Formula; System; Theory; Remark; Mean adsorption energy per atom relative to free atoms (positive = exothermic) [eV]
2-atom nickel cluster on an unsupported MoS2 monolayer with one out of 16 upper-layer S atoms missing; lowest form found, unreacted with the surface; HSE06+D3(BJ)//r2SCAN+rVV10; the same calculation in r2SCAN+rVV10 missed its lab check; 2.91